Calculated properties

reaction PhEt* → cyclo[C(CHCH3)CHCHCHCHCH]* + H* on Ru(0001), PhEt: ethylbenzene by rev-vdW-DF2 => C-H distance in the transition state (breaking bond) 1.43 Å, magnitude of the transition state's imaginary frequency (rigid slab) 744 cm-1, net Bader charge on the adsorbate in the transition state -0.41 e, zero-point correction to the forward barrier -0.12 eV